Calculated properties

PbH2 [P42/mnm], at 16 GPa by DFT (PBE) → theoretical electronic band gap 0.00 eV
monoclinic Ge2O8SiSn [C2/m], +3% biaxial strain parallel to (001) by DFT-LDA → atomic volume 9.6 Å^3/atom
cubic Cu3GaN [Pm-3m], at 10 GPa by WC → average DOS within approximately ±0.2 eV of the Fermi level 0.362 states/eV per atom
tetragonal LuO4Ta [I41/amd] by DFT (PBE) → theoretical direct band gap 4.257 eV
hexagonal Co2GeNi2Si [P-6m2], at 8 GPa by DFT (PBE) → relative volume change -3.614 %
zinc-blende ZnS [F-43m], +2.4% biaxial strain in the (001) plane, other dimensions held by DFT-LDA → directionally averaged hole effective mass (harmonic mean) 0.337 m_0, total energy per atom referenced to zero strain 12.01 meV per atom, average in-plane stress (tensile positive) 4.075 GPa; vs measured: unstrained ZnS (zincblende, F-43m): hole mass = 0.59 m_e (300 K)
trigonal SSeTi [P-3m1] by PBE+D3(BJ) → formation enthalpy -1.14 eV/atom
monoclinic MgO3Zn2 [C2/m], 44% unlike-species pairs, C2/m ordering by DFT (PBEsol) → energy relative to the C2/m ordering with 50% unlike pairs 1.971 meV per atom
rhombohedral La4O12Zr3 [R-3], at the lattice parameters of La4Ti3O12 by DFT (PBE) → theoretical electronic band gap 4.01 eV
monoclinic S5Te3W4 [Cm] by PBE+D3(BJ) → unit cell dimension a 26.50 angstrom, lattice constant b 3.280 angstrom, c lattice constant 5.617 angstrom, density 8.815 g/cm^3, average nearest-neighbor distance 2.481 angstrom, conventional unit cell angle β 99.50 degrees
orthorhombic AuInO [Cmme], at 6 GPa by PET-OMat-S (machine-learned potential) (remark: doubtful: it relaxed to a cell whose proportions differ from the given one's by over 8%) → atomic volume 18.8 Å^3/atom
cubic Br3ClNa4 [Pm-3m], at 0.5 GPa by DFT-LDA → average electron effective mass 0.31 m_0